First-principles data

N impurity in the Σ17 (410)/[001] symmetrical tilt grain boundary of fcc Cu, most favorable segregation site, 1 solute per 0.79 nm²; r2SCAN; shortest N-Cu distance from the solute: 1.92 Å; Bader charge of the N solute: -1.26 e; Voronoi volume of the N solute: 8.0 Å³